Calculated properties

[DFT-r2SCAN] a-InGaZnO₄ at a low density of 4.75 g/cm³, In atom (neighbours O at 2.08, 2.12, 2.25 and 2.32 Å; nearest metal Ga at 2.95 Å; 1.89 Å from the defect) with the most spin in its sphere at an O vacancy (charge +1; the missing O was bonded to 1 In and 2 Zn; nearest metals In at 1.9 Å, Zn at 2.4 Å, Zn at 2.7 Å, Ga at 3.2 Å and Ga at 3.4 Å) (remark: not checked against measurements; a learned potential made the glass; this method's Ga and In couplings were 30 to 70% too small in two measured radicals; the isotropic part lacks core polarization; this form is never the stable one in HSE06): ¹¹⁵In hyperfine tensor average (Axx + Ayy + Azz)/3 = 4557 MHz, weakest principal hyperfine coupling to the indium-115 nucleus = 4475 MHz, ¹¹⁵In hyperfine coupling tensor principal component (intermediate in magnitude) = 4478 MHz, ¹¹⁵In hyperfine interaction along the principal axis of strongest coupling = 4719 MHz